formula; symmetry; system; method; remark; calculated bandgap energy [eV]; measured
N6Sr; P21/m; -; optB88-vdW; -; 3.91; -
C2GaInNb4; P-6m2; -; AM05; -; 0.00; -
BiGeSbTe4; Cm; (100) plane strained biaxially by -2.4%; rev-vdW-DF2; doubtful: the gap is so narrow that the bands may be crossed or inverted; 0.08; unstrained BiGeSbTe4 (trigonal, R-3m): band gap = 0.2 eV
AsLaSbY; R3m; -; HSE06; -; 0.00; -
AsN3O2Si4; P1; P1 ordering, 46% unlike pairs; HSE12; -; 4.76; -
F6LuW; Fm-3m; -; WC; -; 0.00; -
CrGa2; P6/mmm; -; OFR2; -; 0.00; -
tristrontium dinitride; R-3c; -; r2SCANh; -; 1.10; -